Simulation summary

## WCaB3 in P2_1/m, (100) facet, terminated by Ca over W and, on the other side, terminated by B over B
r²SCAN results
average surface energy of the two slab faces: 2.08 J/m²
mean surface stress (fxx + fyy)/2 (tension positive): 1.7 N/m

## AgFe2Mo3O12 in P-1, (001) surface, ending in 2 O over O and FeO, from the bulk band edges
r²SCAN+U results
ionization potential: 5.46 eV

## YLaTe3 in Cmcm, N incorporated on the Te sublattice (NTe), Wyckoff position 4c at (0, 0.91, 0.25), growth conditions giving the defect its lowest formation energy
r²SCAN+rVV10 with HSE06 band edges results
ΔEf(q = 0) with the Fermi energy at the VBM: 1.61 eV
ΔEf(q = -1) with the Fermi energy at the VBM: 1.63 eV

## C10H14Cl2N4O7P2 in C2/c, C vacancy, site 8f at 0.12 0.17 0.4
r²SCAN+rVV10 with HSE06 band edges results
remark: further charges may be stable
ZPL position for hole capture by a center of charge -1: 2.50 eV
relaxation energy for hole capture in charge state -1: 0.66 eV
mean phonon energy Eph for capture of a hole by the -1 charge state: 144 meV
classical barrier height Eb for nonradiative h⁺ capture at q = -1: 1.29 eV
PL band maximum ħω_max for radiative capture of a VBM hole in charge state -1: 1.84 eV
emission FWHM at 300 K for hole capture in charge state -1: 0.73 eV

## ordered Sn0.5Ge0.5O2 in I4_1md, Sn vacancy (VSn)
r²SCAN with HSE06 band edges results
(+1/0) charge transition level above the VBM: 1.37 eV
(+1/0) charge transition level below the CBM: 1.69 eV
(−3/−4) charge transition level above the VBM: 2.51 eV
(−3/−4) charge transition level below the CBM: 0.55 eV

## Ag2ZrSe2O6F2 in Cmce, Zr-on-Ag antisite (ZrAg), 8d site (0.22, 0, 0), in equilibrium with the host's decomposition products
r²SCAN with HSE06 band edges results
remark: further charges may be stable
formation energy (EF = Eg/2): 3.66 eV

## TiO2-II in Pbcn, Ga on Ti's site
r²SCAN with HSE06 band edges results
(0/−1) charge transition level above the VBM: 0.61 eV
(0/−1) charge transition level below the CBM: 3.59 eV

## FeAs4 in C222_1, S incorporated on the As sublattice (SAs), Wyckoff position 8c at (0.22, 0.48, 0.7), growth conditions giving the defect its lowest formation energy
r²SCAN with HSE06 band edges results
ΔEf(q = +1) with the Fermi energy at the VBM: 0.14 eV
ΔEf(q = 0) with the Fermi energy at the VBM: 1.54 eV

## titanium(III) oxide in P-1
r²SCAN+U results
magnetization M: 0.00 μ_B/atom

## monoclinic aluminum niobate, (010) facet, terminated by AlNbO4 over AlNbO4
r²SCAN results
occupied surface-state energy relative to the VBM: 0.47 eV
unoccupied surface-state position below the conduction band edge: 0.13 eV
isotropic surface stress f (tensile positive): 1.6 N/m

## Mo4SrBa3O16 in P1, (001) facet, terminated by Ba over O and O, from the bulk band edges
HSE06 results
ionization potential: 6.55 eV

## Al2SiTe in I-42d, Si self-interstitial (Si_i)
r²SCAN+rVV10 with HSE06 band edges results
free-to-bound emission linewidth at 300 K (electron capture in charge state +2): 0.31 eV